Calculated properties

According to binary-encounter-Bethe (BEB) theory on G0W0 levels//ωB97X-D3(BJ), gaseous Sn(tBu) (name: (tert-butyl)tin) (remark: not checked against measurements) has a total electron-impact ionization cross section at 50 eV of 17.0 Å², a total electron-impact ionization cross section at 70 eV of 17.2 Å², a total electron-impact ionization cross section at 100 eV of 16.1 Å², a total electron-impact ionization cross section at 200 eV of 12.1 Å², a total electron-impact ionization cross section at 500 eV of 6.85 Å² and a total electron-impact ionization cross section at 1000 eV of 4.09 Å².

According to binary-encounter-Bethe (BEB) theory on G0W0 levels//ωB97X-D3(BJ), gaseous TaBr2 (name: tantalum dibromide) (remark: not checked against measurements; a ground state's spin is unsure) has a total electron-impact ionization cross section at 50 eV of 14.3 Å², a total electron-impact ionization cross section at 70 eV of 14.3 Å², a total electron-impact ionization cross section at 100 eV of 13.3 Å², a total electron-impact ionization cross section at 200 eV of 9.91 Å², a total electron-impact ionization cross section at 500 eV of 5.56 Å² and a total electron-impact ionization cross section at 1000 eV of 3.31 Å².

At the binary-encounter-Bethe (BEB) theory on G0W0 levels//ωB97X-D3(BJ) level, gaseous AlMeEt (name: ethyl(methyl)aluminium) (remark: not checked against measurements) shows a total electron-impact ionization cross section at 50 eV of 13.1 Å², a total electron-impact ionization cross section at 70 eV of 13.3 Å², a total electron-impact ionization cross section at 100 eV of 12.5 Å², a total electron-impact ionization cross section at 200 eV of 9.50 Å², a total electron-impact ionization cross section at 500 eV of 5.38 Å² and a total electron-impact ionization cross section at 1000 eV of 3.21 Å².

According to binary-encounter-Bethe (BEB) theory on G0W0 levels//ωB97X-D3(BJ), gaseous RhCp2 (name: bis(cyclopentadienyl)rhodium) (remark: not checked against measurements) has a total electron-impact ionization cross section at 50 eV of 31.6 Å², a total electron-impact ionization cross section at 70 eV of 32.9 Å², a total electron-impact ionization cross section at 100 eV of 31.7 Å², a total electron-impact ionization cross section at 200 eV of 25.0 Å², a total electron-impact ionization cross section at 500 eV of 14.6 Å² and a total electron-impact ionization cross section at 1000 eV of 8.87 Å².

At the binary-encounter-Bethe (BEB) theory on G0W0 levels//ωB97X-D3(BJ) level, gaseous Fe(PF3)2 (name: bis(trifluorophosphine)iron) (remark: not checked against measurements) shows a total electron-impact ionization cross section at 50 eV of 14.2 Å², a total electron-impact ionization cross section at 70 eV of 16.2 Å², a total electron-impact ionization cross section at 100 eV of 17.2 Å², a total electron-impact ionization cross section at 200 eV of 15.6 Å², a total electron-impact ionization cross section at 500 eV of 10.4 Å² and a total electron-impact ionization cross section at 1000 eV of 6.61 Å².

According to binary-encounter-Bethe (BEB) theory on G0W0 levels//ωB97X-D3(BJ), gaseous HfHF (name: fluorohydridohafnium) (remark: not checked against measurements; spin-contaminated) has a total electron-impact ionization cross section at 50 eV of 7.06 Å², a total electron-impact ionization cross section at 70 eV of 7.17 Å², a total electron-impact ionization cross section at 100 eV of 6.84 Å², a total electron-impact ionization cross section at 200 eV of 5.41 Å², a total electron-impact ionization cross section at 500 eV of 3.22 Å² and a total electron-impact ionization cross section at 1000 eV of 1.97 Å².

At the binary-encounter-Bethe (BEB) theory on G0W0 levels//ωB97X-D3(BJ) level, gaseous MgH(NEt2) (name: (diethylamido)hydridomagnesium) (remark: not checked against measurements) shows a total electron-impact ionization cross section at 50 eV of 17.4 Å², a total electron-impact ionization cross section at 70 eV of 18.0 Å², a total electron-impact ionization cross section at 100 eV of 17.2 Å², a total electron-impact ionization cross section at 200 eV of 13.3 Å², a total electron-impact ionization cross section at 500 eV of 7.63 Å² and a total electron-impact ionization cross section at 1000 eV of 4.59 Å².

At the binary-encounter-Bethe (BEB) theory on G0W0 levels//ωB97X-D3(BJ) level, gaseous CoCp(CO)(py) (name: carbonyl(cyclopentadienyl)(pyridine)cobalt) (remark: not checked against measurements; a ground state's spin is unsure) shows a total electron-impact ionization cross section at 50 eV of 30.8 Å², a total electron-impact ionization cross section at 70 eV of 33.1 Å², a total electron-impact ionization cross section at 100 eV of 32.9 Å², a total electron-impact ionization cross section at 200 eV of 27.2 Å², a total electron-impact ionization cross section at 500 eV of 16.7 Å² and a total electron-impact ionization cross section at 1000 eV of 10.3 Å².

At the binary-encounter-Bethe (BEB) theory on G0W0 levels//ωB97X-D3(BJ) level, gaseous ReH4 (name: rhenium tetrahydride) (remark: not checked against measurements) shows a total electron-impact ionization cross section at 50 eV of 8.53 Å², a total electron-impact ionization cross section at 70 eV of 8.63 Å², a total electron-impact ionization cross section at 100 eV of 8.15 Å², a total electron-impact ionization cross section at 200 eV of 6.26 Å², a total electron-impact ionization cross section at 500 eV of 3.60 Å² and a total electron-impact ionization cross section at 1000 eV of 2.16 Å².

At the binary-encounter-Bethe (BEB) theory on G0W0 levels//ωB97X-D3(BJ) level, gaseous Mo(PhEt)(CO)3 (name: tricarbonyl(ethylbenzene)molybdenum) (remark: not checked against measurements) shows a total electron-impact ionization cross section at 50 eV of 33.2 Å², a total electron-impact ionization cross section at 70 eV of 35.4 Å², a total electron-impact ionization cross section at 100 eV of 34.7 Å², a total electron-impact ionization cross section at 200 eV of 27.9 Å², a total electron-impact ionization cross section at 500 eV of 16.6 Å² and a total electron-impact ionization cross section at 1000 eV of 10.1 Å².

At the binary-encounter-Bethe (BEB) theory on G0W0 levels//ωB97X-D3(BJ) level, gaseous Ir(acac)3 (name: tris(acetylacetonato)iridium) (remark: not checked against measurements) shows a total electron-impact ionization cross section at 50 eV of 54.0 Å², a total electron-impact ionization cross section at 70 eV of 57.5 Å², a total electron-impact ionization cross section at 100 eV of 56.5 Å², a total electron-impact ionization cross section at 200 eV of 45.6 Å², a total electron-impact ionization cross section at 500 eV of 27.2 Å² and a total electron-impact ionization cross section at 1000 eV of 16.6 Å².

At the binary-encounter-Bethe (BEB) theory on G0W0 levels//ωB97X-D3(BJ) level, gaseous AlH(OH2) (name: aquahydridoaluminium) (remark: not checked against measurements; a structure keeps a stray imaginary mode) shows a total electron-impact ionization cross section at 50 eV of 7.68 Å², a total electron-impact ionization cross section at 70 eV of 7.45 Å², a total electron-impact ionization cross section at 100 eV of 6.80 Å², a total electron-impact ionization cross section at 200 eV of 5.01 Å², a total electron-impact ionization cross section at 500 eV of 2.81 Å² and a total electron-impact ionization cross section at 1000 eV of 1.68 Å².

At the binary-encounter-Bethe (BEB) theory on Hartree-Fock orbitals with an ωB97M-V threshold level, gaseous Cu(dmae)2 (name: bis(2-dimethylaminoethoxo)copper) (remark: not checked against measurements; its ionization threshold is unsure) shows a total electron-impact ionization cross section at 50 eV of 26.4 Å², a total electron-impact ionization cross section at 70 eV of 29.1 Å², a total electron-impact ionization cross section at 100 eV of 29.3 Å², a total electron-impact ionization cross section at 200 eV of 24.6 Å², a total electron-impact ionization cross section at 500 eV of 15.3 Å² and a total electron-impact ionization cross section at 1000 eV of 9.47 Å².

At the binary-encounter-Bethe (BEB) theory on G0W0 levels//ωB97X-D3(BJ) level, gaseous Co(OMe) (name: methoxocobalt) (remark: not checked against measurements; a ground state's spin is unsure; spin-contaminated) shows a total electron-impact ionization cross section at 50 eV of 8.57 Å², a total electron-impact ionization cross section at 70 eV of 9.32 Å², a total electron-impact ionization cross section at 100 eV of 9.48 Å², a total electron-impact ionization cross section at 200 eV of 8.29 Å², a total electron-impact ionization cross section at 500 eV of 5.39 Å² and a total electron-impact ionization cross section at 1000 eV of 3.43 Å².

According to binary-encounter-Bethe (BEB) theory on G0W0 levels//ωB97X-D3(BJ), gaseous ScH(iPr)2 (name: hydridodiisopropylscandium) (remark: not checked against measurements) has a total electron-impact ionization cross section at 50 eV of 22.8 Å², a total electron-impact ionization cross section at 70 eV of 23.7 Å², a total electron-impact ionization cross section at 100 eV of 22.7 Å², a total electron-impact ionization cross section at 200 eV of 17.6 Å², a total electron-impact ionization cross section at 500 eV of 10.2 Å² and a total electron-impact ionization cross section at 1000 eV of 6.12 Å².

According to binary-encounter-Bethe (BEB) theory on G0W0 levels//ωB97X-D3(BJ), gaseous Sn(OtBu) (name: (tert-butoxo)tin) (remark: not checked against measurements) has a total electron-impact ionization cross section at 50 eV of 17.6 Å², a total electron-impact ionization cross section at 70 eV of 18.2 Å², a total electron-impact ionization cross section at 100 eV of 17.4 Å², a total electron-impact ionization cross section at 200 eV of 13.5 Å², a total electron-impact ionization cross section at 500 eV of 7.82 Å² and a total electron-impact ionization cross section at 1000 eV of 4.71 Å².

According to binary-encounter-Bethe (BEB) theory on G0W0 levels//ωB97X-D3(BJ), gaseous Mo(NtBu)(OH) (name: (tert-butylimido)(hydroxo)molybdenum) (remark: not checked against measurements) has a total electron-impact ionization cross section at 50 eV of 21.0 Å², a total electron-impact ionization cross section at 70 eV of 22.2 Å², a total electron-impact ionization cross section at 100 eV of 21.6 Å², a total electron-impact ionization cross section at 200 eV of 17.2 Å², a total electron-impact ionization cross section at 500 eV of 10.1 Å² and a total electron-impact ionization cross section at 1000 eV of 6.14 Å².

According to binary-encounter-Bethe (BEB) theory on G0W0 levels//ωB97X-D3(BJ), gaseous HfCl(OH)2 (name: chlorodihydroxohafnium) (remark: not checked against measurements) has a total electron-impact ionization cross section at 50 eV of 11.8 Å², a total electron-impact ionization cross section at 70 eV of 12.4 Å², a total electron-impact ionization cross section at 100 eV of 12.1 Å², a total electron-impact ionization cross section at 200 eV of 9.74 Å², a total electron-impact ionization cross section at 500 eV of 5.80 Å² and a total electron-impact ionization cross section at 1000 eV of 3.53 Å².

According to binary-encounter-Bethe (BEB) theory on G0W0 levels//ωB97X-D3(BJ), gaseous TiF2 (name: titanium difluoride) (remark: not checked against measurements) has a total electron-impact ionization cross section at 50 eV of 5.37 Å², a total electron-impact ionization cross section at 70 eV of 6.07 Å², a total electron-impact ionization cross section at 100 eV of 6.34 Å², a total electron-impact ionization cross section at 200 eV of 5.66 Å², a total electron-impact ionization cross section at 500 eV of 3.68 Å² and a total electron-impact ionization cross section at 1000 eV of 2.33 Å².

According to binary-encounter-Bethe (BEB) theory on G0W0 levels//ωB97X-D3(BJ), gaseous W(C6H6) (name: (benzene)tungsten) (remark: not checked against measurements; a ground state's spin is unsure) has a total electron-impact ionization cross section at 50 eV of 21.8 Å², a total electron-impact ionization cross section at 70 eV of 22.1 Å², a total electron-impact ionization cross section at 100 eV of 21.0 Å², a total electron-impact ionization cross section at 200 eV of 16.1 Å², a total electron-impact ionization cross section at 500 eV of 9.29 Å² and a total electron-impact ionization cross section at 1000 eV of 5.59 Å².

According to binary-encounter-Bethe (BEB) theory on G0W0 levels//ωB97X-D3(BJ), gaseous MoCl3(NCMe)2 (name: bis(acetonitrile)trichloromolybdenum) (remark: not checked against measurements) has a total electron-impact ionization cross section at 50 eV of 30.8 Å², a total electron-impact ionization cross section at 70 eV of 31.8 Å², a total electron-impact ionization cross section at 100 eV of 30.5 Å², a total electron-impact ionization cross section at 200 eV of 23.7 Å², a total electron-impact ionization cross section at 500 eV of 13.7 Å² and a total electron-impact ionization cross section at 1000 eV of 8.25 Å².

At the binary-encounter-Bethe (BEB) theory on G0W0 levels//ωB97X-D3(BJ) level, gaseous Mo(C6H6)(CO)2 (name: (benzene)dicarbonylmolybdenum) (remark: not checked against measurements) shows a total electron-impact ionization cross section at 50 eV of 26.3 Å², a total electron-impact ionization cross section at 70 eV of 27.7 Å², a total electron-impact ionization cross section at 100 eV of 26.9 Å², a total electron-impact ionization cross section at 200 eV of 21.5 Å², a total electron-impact ionization cross section at 500 eV of 12.7 Å² and a total electron-impact ionization cross section at 1000 eV of 7.74 Å².

At the binary-encounter-Bethe (BEB) theory on G0W0 levels//ωB97X-D3(BJ) level, gaseous RhCp(OH2) (name: aqua(cyclopentadienyl)rhodium) (remark: not checked against measurements) shows a total electron-impact ionization cross section at 50 eV of 23.7 Å², a total electron-impact ionization cross section at 70 eV of 24.6 Å², a total electron-impact ionization cross section at 100 eV of 23.8 Å², a total electron-impact ionization cross section at 200 eV of 18.9 Å², a total electron-impact ionization cross section at 500 eV of 11.1 Å² and a total electron-impact ionization cross section at 1000 eV of 6.76 Å².

According to binary-encounter-Bethe (BEB) theory on G0W0 levels//ωB97X-D3(BJ), gaseous Mn(MeCp) (name: (methylcyclopentadienyl)manganese) (remark: not checked against measurements) has a total electron-impact ionization cross section at 50 eV of 18.0 Å², a total electron-impact ionization cross section at 70 eV of 18.8 Å², a total electron-impact ionization cross section at 100 eV of 18.3 Å², a total electron-impact ionization cross section at 200 eV of 14.7 Å², a total electron-impact ionization cross section at 500 eV of 8.77 Å² and a total electron-impact ionization cross section at 1000 eV of 5.37 Å².